LiNbO3-type LiTaO<sub>3</sub>(11-20), 10.3 Å film by PBEsol → ionization potential 6.9 eV
rhombohedral IrPt in R-3m, neutral vacancy on the Pt sublattice, 32-atom cell, Ir-rich by MS2 (remark: doubtful: it includes the strain energy of another functional's geometry) → defect formation enthalpy ΔH<sub>f</sub> 1.8 eV